Calculated properties

PtAl2 in Fm-3m, cubic, vacancy-mediated migration of Co, on the Al sublattice, in a pair with one Al vacancy / optB86b-vdW on r2SCAN geometries (remark: not checked against measurements; activation energies built on it missed their lab check) / migration barrier Em (∥ [1-10]) 1.28 eV / upper bound on the barrier to 3D long-range migration, Em 1.28 eV / peak energy of the highest impurity–vacancy exchange step, measured from the most strongly bound impurity–vacancy pair 1.31 eV
TiN in Fm-3m, cubic, Re hopping between interstitial positions / RPBE on r2SCAN geometries (remark: not checked against measurements) / migration barrier in all three dimensions 1.22 eV / solution energy at the highest saddle point, relative to bulk Re 11.54 eV
RuAl in Pm-3m, cubic, vacancy-mediated migration of Ir, on the Ru sublattice, in a pair with one Ru vacancy / r2SCAN meta-GGA (remark: not checked against measurements; activation energies built on it missed their lab check) / migration barrier in all three dimensions 2.53 eV / peak energy of the highest impurity–vacancy exchange step, measured from the most strongly bound impurity–vacancy pair 2.53 eV
NbN in P-6m2, hexagonal, vacancy-mediated migration of Mn, on the N sublattice, in a pair with one N vacancy / RPBE on r2SCAN geometries (remark: not checked against measurements; an upper bound; a lower path may be missing; activation energies built on it missed their lab check) / barrier to migration parallel to the (001) plane 3.03 eV / upper bound on the barrier to 3D long-range migration, Em 4.58 eV / peak energy of the highest impurity–vacancy exchange step, measured from the most strongly bound impurity–vacancy pair 2.22 eV
VN in P-6m2, hexagonal, Si hopping between interstitial positions / RPBE on r2SCAN geometries (remark: not checked against measurements) / migration barrier in all three dimensions 2.28 eV / solution energy at the highest saddle point, relative to bulk Si 10.07 eV
diffusion of the pair of substitutional Al and a vacancy on Hf sites along the (100) twin boundary in monoclinic HfO2, charge state q = -5 / DFT (PBEsol) (remark: the same calculation in r2SCAN missed its lab check; no finite-size charge correction) / ΔEm ([010]) 3.13 eV / ΔEm ([001]) 2.80 eV / minimum migration barrier over directions, relative to the bulk value -0.17 eV
BN in F-43m, cubic, Cr hopping between interstitial positions, path: the lowest for long-range travel, charge 0 / HSE06 hybrid DFT (remark: not checked against measurements) / activation energy for migration 4.36 eV / migration volume (positive if pressure raises the barrier) 2.8 Å³ / dE_m/dε for in-plane biaxial strain, (001) plane (ε > 0 in tension, min. over orientations) -289 meV/% / maximum ∂Em/∂ε_biax over orientations, (001) plane, tensile strain positive -20 meV/% / lower limit over orientations of the slope of hopping barrier versus tensile strain, uniaxial loading along [110] -324 meV/% / highest change in migration barrier per unit tensile strain over all orientations, uniaxial stress along [110] 304 meV/%
TiB2 in P6/mmm, hexagonal, vacancy-mediated migration of Cd, on the Ti sublattice, in a pair with one Ti vacancy / RPBE on r2SCAN geometries (remark: not checked against measurements; activation energies built on it missed their lab check) / barrier to migration parallel to the (001) plane 5.20 eV / upper bound on the barrier to 3D long-range migration, Em 8.32 eV / peak energy of the highest impurity–vacancy exchange step, measured from the most strongly bound impurity–vacancy pair 1.07 eV
IrO2 in P42/mnm, tetragonal, vacancy-mediated migration of Mg, on the Ir sublattice, in a pair with one Ir vacancy / RPBE on r2SCAN geometries (remark: not checked against measurements; a structure wasn't relaxed in its final electronic state; activation energies built on it missed their lab check) / migration barrier Em (∥ [1-10]) 4.41 eV / upper bound on the barrier to 3D long-range migration, Em 4.49 eV / peak energy of the highest impurity–vacancy exchange step, measured from the most strongly bound impurity–vacancy pair 2.84 eV
diffusion of the interstitial O along the coincidence interface of Al3Sc(111) with N-terminated TiN(111), 1:4 coincidence cell, rotation angle 0°, TiN strained by -3.4% and -3.4% / r2SCAN meta-GGA (remark: this method missed its lab check; an idealized interface) / ΔEm ([10-1]) 1.13 eV / ΔEm ([-12-1]) 1.13 eV / minimum migration barrier over directions, relative to the bulk value 0.55 eV / migration barrier in the easiest direction minus the bulk's, plus the segregation energy -0.54 eV
OsAl in Pm-3m, Hf migration by the vacancy mechanism, starting from Hf on Os's site and a vacancy of Os, whose lowest pair has Hf moved to Al's site / RPBE on r2SCAN geometries (remark: not checked against measurements; an upper bound; activation energies built on it missed their lab check) / migration barrier in all three dimensions 3.21 eV / peak energy of the highest impurity–vacancy exchange step, measured from the most strongly bound impurity–vacancy pair 1.77 eV
diffusion of the Ir vacancy along the coincidence interface of IrAl(110) with O-terminated α-quartz SiO2(0001), 10:6 coincidence cell, rotation angle 0°, SiO2 strained by 1.4% and -0.6% / r2SCAN meta-GGA (remark: this method missed its lab check; an idealized interface) / ΔEm ([001]) 3.66 eV / ΔEm ([1-10]) 3.00 eV / minimum migration barrier over directions, relative to the bulk value -1.78 eV / migration barrier in the easiest direction minus the bulk's, plus the segregation energy -2.09 eV
TiSi2 in Cmcm, orthorhombic, Li hopping between interstitial positions, axes a < c < b / RPBE on r2SCAN geometries (remark: not checked against measurements) / barrier to migration parallel to the (010) plane 2.03 eV / migration barrier in all three dimensions 2.76 eV / solution energy at the highest saddle point, relative to bulk Li 3.98 eV
TiAlN2 in I41/amd, tetragonal, vacancy-mediated migration of Fe, atomically ordered alloy, impurity substituting for nitrogen and paired with a vacant nitrogen site / r2SCAN meta-GGA (remark: not checked against measurements; a lower path may be missing; activation energies built on it missed their lab check) / migration barrier in all three dimensions 3.54 eV / peak energy of the highest impurity–vacancy exchange step, measured from the most strongly bound impurity–vacancy pair 3.54 eV
Ta4N5 in I4/m, tetragonal, vanadium hopping between interstitial positions / optB86b-vdW on r2SCAN geometries (remark: not checked against measurements) / migration barrier Em (∥ [001]) 5.01 eV / upper bound on the barrier to 3D long-range migration, Em 5.40 eV / solution energy at the highest saddle point, relative to bulk V 5.10 eV
migration of the complex of substitutional Ag and a vacancy on Al sites along the Σ3 (112) symmetric tilt grain boundary about [1-10] in CsCl-structured IrAl / r2SCAN meta-GGA (remark: not checked against measurements; a path might leave an antisite behind) / ΔEm ([11-1]) 3.68 eV / minimum migration barrier over directions, relative to the bulk value -0.29 eV / migration barrier in the easiest direction minus the bulk's, plus the segregation energy -0.62 eV